CdZrO₃ in its perovskite form, R3c, relaxed at zero stress, pseudocubic axes a ≤ b ≤ c, monodomain, mechanically clamped response at 0 K by PBEsol (remark: not checked against measurements) → static permittivity along a 28.6, static permittivity along b 28.6, static permittivity along c 28.6
CdTiO₃ in its perovskite form, stress-free, space group Pna21, pseudocubic axes a ≤ b ≤ c, single domain at 0 K and fixed strain by PBEsol (remark: the same calculation in r2SCAN+rVV10 missed its lab check; the cell is polar, so this may be a frozen ferroelectric's response) → static permittivity along a 128, static permittivity along b 128, static permittivity along c 77.9
rutile-phase TiO₂, (100) film strained 25% of the way to the lattice of MoO2, space group Pnnm, the ideal rutile cell's axes, single domain at 0 K and fixed strain by r2SCAN+rVV10 with its own Born charges and ε∞ (remark: this method missed its lab check; undoped rutile TiO2 comes out much too soft) → static permittivity along a 194, static permittivity along b 249, static permittivity along c 270
Ca₄Hf₃O₁₀ member of the Ruddlesden-Popper homologous series, stress-free, space group P21/c, the ideal Ruddlesden-Popper cell's axes a ≤ b, single domain at 0 K and fixed strain by PBEsol (remark: the Ruddlesden-Popper cell can't hold tilts that may lower it) → static permittivity along a 23.6, static permittivity along b 23.6, static permittivity along c 21.9
B1 BaO, stress-free, space group Fm-3m, pseudocubic axes a ≤ b ≤ c, single domain at 0 K and fixed strain by r2SCAN+rVV10 with PBEsol's Born charges and ε∞ (remark: the soft mode is very sensitive to the pseudopotentials) → static permittivity along a 53.1, static permittivity along b 53.1, static permittivity along c 53.1
Ba₄Sn₃O₁₀ member of the Ruddlesden-Popper homologous series, stress-free, space group I4/mmm, the ideal Ruddlesden-Popper cell's axes a ≤ b, single domain at 0 K and fixed strain by LDA → static permittivity along a 20.6, static permittivity along b 20.6, static permittivity along c 16.1
anatase TiO2 with 1 Zn for Ti and 1 interstitial Zn in 8 formula units, lowest arrangement found, stress-free, space group P1, the ideal anatase cell's axes a ≤ b, single domain at 0 K and fixed strain by r2SCAN+rVV10 with its own Born charges and ε∞ (remark: this method missed its lab check; the cell is polar, so this may be a frozen ferroelectric's response) → static permittivity along a 43.7, static permittivity along b 45.5, static permittivity along c 31.2
LaGaO₃ in its perovskite form, SG Pnma, relaxed to σ_ij = 0, pseudocubic a ≤ b ≤ c, one domain, 0 K, fixed strain by PBEsol → static permittivity along a 25.8, static permittivity along b 27.7, static permittivity along c 27.7
perovskite CaGeO3, stress-free, space group Pnma, pseudocubic axes a ≤ b ≤ c, single domain at 0 K and fixed strain by r2SCAN+rVV10 with PBEsol's Born charges and ε∞ → static permittivity along a 17.8, static permittivity along b 17.7, static permittivity along c 17.7
Ca₂ZrO₄ member of the Ruddlesden-Popper homologous series, stress-free, space group Pbca, the ideal Ruddlesden-Popper cell's axes a ≤ b, single domain at 0 K and fixed strain by r2SCAN+rVV10 with PBEsol's Born charges and ε∞ → static permittivity along a 22.7, static permittivity along b 22.7, static permittivity along c 14.9
TiO₂ in its anatase form, stress-free, space group I41/amd, the ideal anatase cell's axes a ≤ b, single domain at 0 K and fixed strain by r2SCAN+rVV10 with PBEsol's Born charges and ε∞ (remark: this method missed its lab check) → static permittivity along a 57.7, static permittivity along b 57.7, static permittivity along c 27.7
Ruddlesden-Popper Sr4Zr3O10, stress-free, space group P21/c, the ideal Ruddlesden-Popper cell's axes a ≤ b, single domain at 0 K and fixed strain by PBEsol (remark: the Ruddlesden-Popper cell can't hold tilts that may lower it) → static permittivity along a 34.2, static permittivity along b 34.2, static permittivity along c 22.2